BLYP predicts that Sc3InY2N6 [P3m1] has an effective mass of electrons of 0.35 m₀.

HSE06 gives Cd6SeTe5 [R3] an effective mass of electrons of 0.10 m₀.

r2SCAN+SOC predicts that monoclinic Sr₆As₃ICl₂ [C2/m] (remark: doubtful) has an effective mass of electrons of 0.45 m₀.

GLLB-SC predicts that cubic Sr₄Se₃S [Pm3̄m] has an effective mass of electrons of 0.43 m₀.

HSE06 predicts that rhombohedral Cd₇S₂Se₂Te₃ [R3m] has an effective mass of electrons of 0.12 m₀.

PBEsol gives Na2Li2Ca4SbAsP2 [Pm] an effective mass of electrons of 0.43 m₀.

r²SCAN predicts that orthorhombic Ga₄P₂AsSb [Pmm2] has an effective mass of electrons of 0.11 m₀.

LDA predicts that triclinic Ag₂Ga₂SeSTe₂ [P1] (remark: doubtful: the gap is so narrow that the bands may be inverted) has an effective mass of electrons of 0.05 m₀.

PBEsol gives monoclinic YInGaAlP₄ [Pm] an effective mass of electrons of 0.18 m₀.

MS1 predicts that orthorhombic Li₂CdCl₂Br₂ [Cmmm] has an effective mass of electrons of 0.38 m₀.

PBEsol+D3(BJ) predicts that CsInBr3 [Imm2] has an effective mass of electrons of 1.15 m₀.

HLE16 predicts that triclinic Cd₅HgS₄Te₂ [P1] has an effective mass of electrons of 0.19 m₀.